Simulation summary

According to DFT (r2SCAN), the (310) surface of cubic Mg4Al6O12S (space group I-43m, #217) has an E_surf of 1.65 J/m2. At the r2SCAN+rVV10 level, the (01-1) surface of triclinic LiHf5Te10 (space group P-1, #2) (another termination) shows an E_surf of 0.23 J/m2. At the DFT (r2SCAN) level, the (001) surface of tetragonal Zr2Sb (space group I4/mmm, #139) shows an E_surf of 1.28 J/m2. According to DFT (r2SCAN), the (123) surface of tetragonal CuGaSnS4 (space group I-4, #82) (remark: may be polar) has an E_surf of 0.63 J/m2.